Simulation summary

Formula	Space group	System	Functional	Work function [eV]
(11$\bar{2}$0)-oriented MnNi$_{3}$Ga$_{2}$ surface	P$\bar{3}$m1, no. 164	8.1 Å thin film	vdW-DF2	4.96